Calculations on the silicon self-interstitial in ditantalum silicide (Ta2Si) (space group I4/mcm, no. 140) with r²SCAN + defect scattering theory (remark: not checked against measurements; a host atom left its site as it relaxed; spin-orbit coupling would change it) yield a residual resistivity in the dilute limit (averaged over directions) of 34.6 μΩ cm per at.%, a residual resistivity in the dilute limit (along a) of 38.2 μΩ cm per at.% and a residual resistivity in the dilute limit (along c) of 27.5 μΩ cm per at.%.